[r²SCAN] BrCsK₈ (0001) surface in R3̄m, no. 166: surface energy per unit area = 0.11 J m-2
[GGA-PBEsol] Cu₃Ga₆Y₂Zn₈ (112̄0) surface in R3̄m, no. 166: surface energy per unit area = 1.07 J m-2
[r²SCAN] Cs₄Se₄V (210) surface in P4₂/nmc, no. 137: surface energy per unit area = 0.15 J m-2
[r²SCAN] Be2Si9S20 in I-42m, (110) surface: surface energy per unit area = 0.14 J m-2
[r²SCAN] Sc3AlH in Pm-3m, (100) surface: surface energy per unit area = 1.28 J m-2
[r²SCAN] AlAs₄GaGeHg (100) surface in Pc, no. 7: surface energy per unit area = 0.54 J m-2
[r²SCAN] Mg₂O₈Ti₃ (101̄) surface in P1̄, no. 2: surface energy per unit area = 0.99 J m-2
[r²SCAN+rVV10] Cl₆KV (111) surface in C2/c, no. 15: surface energy per unit area = 0.17 J m-2
[r²SCAN] MgZnSi2N4 in P21, (100) surface: surface energy per unit area = 2.32 J m-2
[r²SCAN+rVV10] CsInSb₄ (001) surface in C2, no. 5: surface energy per unit area = 0.27 J m-2
[r²SCAN+rVV10] Zn₇(CN₂)₆(OH)F (010) surface in Imm2, no. 44: surface energy per unit area = 0.64 J m-2
[r²SCAN] Dy2IrAu in Fm-3m, (331) surface: surface energy per unit area = 1.18 J m-2